Simulation summary

TiNbAu [P-3m1, #164] by PET-OMAD-S (machine-learned potential) -> shear modulus (Hill average) 38.74 GPa, Young's modulus (Hill average) 107.3 GPa, elastic constant C11 227.7 GPa, elastic constant C12 150.4 GPa, elastic constant C13 98.28 GPa, elastic constant C33 245.7 GPa